Simulation summary

amorphous InGaZnO4 of low density (4.75 g/cm³), In atom (bonded to 5 O; 3.66 Å from the defect) at interstitial H (charge -1; as a hydroxyl; nearest metals Zn at 2.4 Å, In at 2.7 Å, In at 2.8 Å, Zn at 2.9 Å and In at 2.9 Å)
functional: HSE06 on r2SCAN geometries
remark: such values missed their lab check, which had only other elements; a learned potential made the glass; metals trap two of the electrons, and in HSE06 such forms are almost never as stable as charge +1; includes a lasting rearrangement of the glass
¹¹⁵In quadrupolar coupling constant C_Q: 229 MHz